Simulation summary

According to HSE06, the (Be_Ga–Ti_Ga) defect complex in beta-gallium sesquioxide (charge +1, spin 1/2, on the Ga site with 4 O at a mean 1.84 Å and the Ga site with 6 O at a mean 2.00 Å, about Cs symmetry, nucleus: Ga with 4 O at 1.83 to 1.88 Å, 3.35 Å from the atom with the most spin, mean of 2 alike) has a quadrupole coupling eQVzz/h of ⁶⁹Ga of 20.7 MHz, a field-gradient asymmetry η of 0.30 and a net spin on the atom (in its Voronoi cell) of 0.000 electrons. At the r²SCAN on HSE06 geometries level, the (Be_Ga–Mn_Ga) defect complex in wurtzite gallium mononitride (space group P6_3mc) (charge +1, spin 1, about Cs symmetry, nucleus: Ga with 4 N at 1.92 to 2.04 Å, 3.19 Å from the atom with the most spin, mean of 2 alike) shows a quadrupole coupling eQVzz/h of ⁶⁹Ga of 27.0 MHz and a net spin on the atom (in its Voronoi cell) of 0.010 electrons.